Simulation summary

According to hybrid DFT (HSE06), SiSbTe3 (P21/m) (remark: doubtful: it includes the strain energy of another functional's geometry) has an energy of formation of 0.0 eV per atom.
At the SCAN level, tetragonal AgScSnO4 (#82) (remark: doubtful: it includes the strain energy of another functional's geometry) shows an energy of formation of -1.9 eV per atom.